Simulation summary

Formula	Case	Theory	Remark	Segregation energy from its most stable site in bulk W (negative if bound) (most stable site) [eV]
C impurity in a Σ3(110) twist boundary of BCC W	1.17 solute atoms per nm²	RPBE	the same calculation in r2SCAN missed its lab check	-1.47